First-principles data

| compound | symmetry | case | method | remark | valence band maximum below the vacuum level [eV] | measured |
|---|---|---|---|---|---|---|
| Al4N3P | P3m1 | (11-20) facet, t_film = 8.2 Å | DFT-r2SCAN | - | 4.6 | - |
| YScN2 | P4/mmm | (110) facet, t_film = 4.7 Å | DFT-PBEsol | - | 2.8 | - |
| BiPTa2O4S4 | Cm | sheet, 2-layer | PBE+D3(BJ) | doubtful | 5.9 | - |
| hexagonal GdCl3 | - | (0001) facet, t_film = 8.1 Å | DFT-PBEsol | - | 8.1 | - |
| TiRuTe | F-43m | (110) facet, t_film = 6.4 Å | DFT-r2SCAN | - | 4.0 | - |
| InGa2Al2As5 | Cm | (010) surface, 4.1 Å film | HSE06@PBE | - | 5.8 | - |
| ZnSiCl6 | - | sheet | DFT-PBEsol | - | 7.5 | - |
| Ti2NCl | P-3m1 | (10-10) facet, t_film = 5.3 Å | DFT-PBEsol | - | 3.4 | - |
| Al2NP | R3m | (11-20) facet, t_film = 8.6 Å | PW91 | - | 4.9 | - |
| α-PbO | P4/nmm | sheet, 2 layers | DFT (LDA) | - | 4.6 | - |
| PtPdTe4 | P21/c | (001) surface, 6.6 Å film | DFT-PBEsol | - | 4.8 | - |
| PbCdSe2 | Pmn2_1 | (100) facet, t_film = 8.1 Å | HSE06@PBE | - | 5.6 | - |
| wurtzite AlN | P6_3mc | (11-20) facet, t_film = 7.8 Å | DFT-PBEsol | - | 5.7 | AlN (P63mc): ionisation energy 9.5 eV (air-exposed epitaxial film, unchanged after sputter and anneal, synchrotron ARUPS) |
| TlGaAlP3 | Imm2 | (010) facet, t_film = 4.0 Å | vdW-DF-cx | - | 5.4 | - |
| rhombohedral CrCl3 | R-3 | sheet, 2-layer | DFT-HSE06 | - | 8.4 | - |
| monoclinic Ga2O3 | - | (100) facet, t_film = 17.9 Å | revPBE | - | 6.9 | - |